Calculated properties

| Formula | Symmetry | Case | Method | Result |
|---|---|---|---|---|
| Cs₄PtN₆(100) surface | I-42d, No. 122 | - | r2SCAN+rVV10 | surface energy 0.3 J/m² |
| Fe₈ZnCu₃O₁₆ | P-4m2, No. 115 | transition: Curie | HSE06 fit to orders, Monte Carlo | Curie temperature by the fit to orders in HSE06 104 K |
| GeVO₃ | R-3, No. 148 | - | r2SCAN linear response | magnon bandwidth by linear response 198 meV; Curie-Weiss temperature by linear response -1160 K; magnon speed by linear response 61.5 km/s; mean-field Néel temperature by linear response 1078 K |
| AlWCN(10-10) surface | P6₃mc, No. 186 | - | r2SCAN | surface energy 2.9 J/m² |
| ZrAu₂PtO₅ | P-1, No. 2 | - | r2SCAN | volume 13 Å³ per atom |
| In₂AuZr₂ | P-4m2, No. 115 | - | r2SCAN | energy of formation -0.4 eV per atom |
| VMo2S4 | C2/m | - | r2SCAN | bulk modulus 98 GPa |
| Al₂MnCaO₆ | P2₁/c, No. 14 | - | r2SCAN+U | energy of formation -3.0 eV per atom |